Computed values

Q: What does r²SCAN give for Al3 B1 Be2 O8 (P2_1/m)?
A: The density is 3.66 g/cm³, the energy above competing phases is 62 meV/atom and the cohesive energy is 6.40 eV/atom.

Q: What does r²SCAN give for Al1 B2 Ir5 Zr2 (P4/mbm)?
A: The computed band gap is 0.00 eV.